Within hybrid DFT (HSE06), an O vacancy near the interface of amorphous La2O3 on amorphous SiO2 (5.8 Å into the amorphous SiO2 from interface 2, at a site bonded to 2 Si) (remark: one site in one model; a metastable level; includes a wider rearrangement of the stack; not converged with the cell's size; an unsure charge correction; this method missed its lab check) is found to have a +2/+1 CTL referenced to the VBM of amorphous La2O3 of 4.54 eV, a (+2/+1) charge transition level below the CBM of amorphous La2O3 of 0.18 eV, a +2/+1 CTL referenced to the VBM of amorphous SiO2 of 6.76 eV and a (+2/+1) charge transition level below the CBM of amorphous SiO2 of 0.71 eV.
a bilayer of GaSe-type In2SeTe (Se-In-In-Te from the bottom) on GaSe-type In2SeTe (Te-In-In-Se from the bottom) in AbbA AbbA stacking (sites lettered from the bottom, anions in capitals) was studied in HSE06-D3(BJ) on r²SCAN+rVV10 geometries (remark: not checked against measurements; sensitive to the layer spacing, which this method didn't relax), where its ΔE_stack w.r.t. AbbA BccB equals 164.06 meV per unit cell.
A pair made of Si replacing Ga and Mn replacing Ga in gallium mononitride (in its lowest form at each charge) was studied in DD-r²SCAN (remark: the pair may not be bound; not checked against measurements), where its relaxation volume in charge state +2 with the Fermi level at the valence band maximum equals -4.3 Å^3, its Ω_rel for q = +2 with E_F at the conduction-band minimum equals 7.8 Å^3, its rate of change of the formation energy with equibiaxial tensile strain in (001), charge +2, Fermi level at the top of the valence band equals -17 meV/%, its lowest slope of formation energy vs. tensile strain among defect orientations, uniaxial stress along [100], charge +2, Fermi level at the valence band maximum equals -49 meV/% and its formation energy change per unit tensile strain under [100] uniaxial stress, highest value over orientations, q = +2, E_F at the valence band maximum equals 27 meV/%.
An O atom (neighbours In at 2.09 Å (which has 5 O), In at 2.14 Å (6 O), In at 2.18 Å (6 O), In at 2.31 Å (6 O)) in amorphous In-Ga-Zn-O (In:Ga:Zn = 3:1:1) (defect-free, quenched sample 7, 1 eV broadening, energy scale calibrated to ZnO's measured peak) was studied in LAK with a full core hole on r²SCAN geometries (remark: not checked against measurements; a learned potential made the glass), where its absolute height of the 1st of 2 peaks in the oxygen K-edge absorption spectrum equals 1.09 Mb and its O K-edge XAS intensity at the top of peak 2 of 2 (as a cross section) equals 0.77 Mb.
Within HSE06 on r²SCAN+rVV10 geometries, aluminum and phosphorus co-doped Hf0.5Zr0.5O2, antipolar orthorhombic phase (Pbca), at 3.12% and 3.12% of cation sites, respectively (stress-free, one quasi-random Hf15Zr15AlPO64 cell) (remark: not checked against measurements) is found to have a computed bandgap energy (counting any defect levels) of 5.45 eV.
Within r²SCAN+rVV10, the reaction Si-O + H2S → Si-SH + H-O of one molecule with one Si-O bond in a-SiOC (9 at.% C, H-free, Si42C10O64 supercell) (at one 1.67 Å bond picked for a low transition state and for a low product, with the attacked Si bonded to 4 O, and the leaving O to 2 Si at an angle of 133° to the bond) (remark: barely checked against measurements; the glass is a bond-switching model; probably about 0.2 eV too low, to judge by coupled cluster on molecules) is found to have a barrier height ΔE‡ relative to the infinitely separated molecule and glass of 0.54 eV and a reaction barrier measured from the molecule's most stable state beside the bond of 1.01 eV.
A Zn atom (bonded to 4 O; 2.71 Å from the defect) at an O vacancy holding one H (charge +1; as H on metal; the missing O was bonded to 1 Ga and 3 Zn; nearest metals Zn at 1.7 Å, Zn at 2.1 Å, Ga at 2.7 Å, Zn at 2.7 Å and Ga at 3.5 Å) in amorphous In-Ga-Zn-O (In:Ga:Zn = 1:3:6) was studied in LAK on r²SCAN geometries (remark: such values missed their lab check; a learned potential made the glass; the sign means little, as η is near 1), where its nuclear quadrupole coupling constant C_Q of ⁶⁷Zn equals -30.8 MHz.
gas-phase GeH4 oxidative addition to the (acac)Rh fragment giving (acac)RhH(GeH3) (acac: acetylacetonate) was studied in ωB97X-D3(BJ) (remark: a species has a lower, rearranged form; the bond is only partly broken in the product), where its Hirshfeld charge of the rhodium atom in the product equals 0.28 e.
An O atom (bonded to 2 In and 2 Zn at 1.99 to 2.24 Å) in amorphous In-Ga-Zn-O (In:Ga:Zn = 2:1:3) (defect-free, quenched sample 7) was studied in DFT (r2SCAN) (remark: such values missed their lab check; a learned potential made the glass), where its electric quadrupole coupling constant C_Q of the O-17 nucleus equals -2.63 MHz and its η (EFG) equals 0.40.
Within HSE06 on r²SCAN geometries, a Ga atom (bonded to 4 O; 3.80 Å from the defect) at an O vacancy (charge 0; the missing O was bonded to 1 In, 1 Ga and 1 Zn; nearest metals Zn at 1.6 Å, Ga at 1.6 Å, In at 2.2 Å, Ga at 3.2 Å and Ga at 3.7 Å) in amorphous In-Ga-Zn-O (In:Ga:Zn = 3:2:1) (remark: such values missed their lab check; a learned potential made the glass) is found to have a ⁷¹Ga NMR quadrupolar coupling parameter C_Q of -18.0 MHz.
Within TASK, a Ge vacancy near the interface of coherently strained Ge on Si(001) (2.2 Å into the Ge from interface 1, at a site bonded to 4 Ge) (remark: one site in one model; the same calculation in HSE06 missed its lab check) is found to have an effective correlation energy U (negative for negative-U behavior), charge state -1 of 0.32 eV.
Within ωB97X-D3(BJ), an intermediate of the gas-phase reaction Ru(C2H5)Cp(CO)2 + C6H5OH → Ru(OC6H5)Cp(CO)2 + C2H6 (singlet, in which the incoming O or N is bound to a CO's carbon; second reactant: a molecular model of a phenolic hydroxyl; surface modeled: an oxidised carbon mask, or a resist) is found to have an entropy change from the isolated reactants at 298 K and 1 bar of -177.8 J/(mol K), a Ru···H separation in the additional bonding contact between the reactants of 1.89 Å, a Mayer bond order (MBO) of the additional Ru–H bond linking the reactants of 0.17, a C···O separation in the additional bonding contact between the reactants of 1.41 Å, a Mayer bond order (MBO) of the additional C–O bond linking the reactants of 0.82 and a Hirshfeld charge of the first reactant fragment of 0.06 e.
Within DFT (r2SCAN), Na impurity in tantalum(III) nitride (P-62m) (rich limits set by the pure elements or spontaneous vacancies, ignoring other compounds) (remark: not checked against measurements; may not be converged with the cell's size; this route is in doubt) is found to have an equilibrium activation energy for diffusion by the interstitial mechanism, relative to its most stable site (Ta-rich limit) of 9.25 eV and an equilibrium activation energy for diffusion by the interstitial mechanism, relative to its most stable site (N-rich limit) of 11.95 eV.
Within DFT (r2SCAN), an In atom (neighbours O at 2.01, 2.05, 2.09 and 2.09 Å; nearest metal In at 3.27 Å; 6.77 Å from the defect) at an O vacancy holding one H (charge 0; as H on metal; the missing O was bonded to 2 In and 1 Ga; nearest metals Ga at 2.1 Å, In at 2.4 Å, In at 2.8 Å, In at 3.2 Å and In at 3.5 Å) in amorphous In-Ga-Zn-O (In:Ga:Zn = 10:1:1) (remark: a learned potential made the glass; it may ionize in a larger cell; this form is never the stable one in HSE06) is found to have a s-orbital spin population in the atom's PAW sphere of 0.006 electrons, an atomic p spin population (PAW sphere) of 0.004 electrons and a d-orbital spin population in the atom's PAW sphere of 0.001 electrons.
Within HSE06 on r²SCAN geometries, an O atom (bonded to 4 In; 2.75 Å from the defect) at interstitial H (charge -1; as a hydroxyl; nearest metals Zn at 2.5 Å, In at 2.5 Å, In at 2.7 Å, In at 2.8 Å and In at 3.0 Å) in amorphous In-Ga-Zn-O (In:Ga:Zn = 4:1:1) (remark: such values missed their lab check; a learned potential made the glass; metals trap two of the electrons, and in HSE06 such forms are almost never as stable as charge +1; includes a lasting rearrangement of the glass) is found to have an electric quadrupole coupling constant C_Q of the O-17 nucleus of -1.65 MHz.
The reaction Al-O + H2 → Al-H + H-O of one molecule with one Al-O bond in amorphous phase of Al2SiO5 (at one 1.76 Å bond picked as typical, with the attacked Al bonded to 4 O, and the leaving O to 3 Al at angles of 114° and 128° to the bond) was studied in PBE0-D3(BJ) on r²SCAN+rVV10 geometries (remark: not checked against measurements; a learned potential made the glass; the search is unsure in glasses with a metal), where its energy of the pre-reaction complex relative to the gas-phase molecule and the bare glass equals -0.05 eV.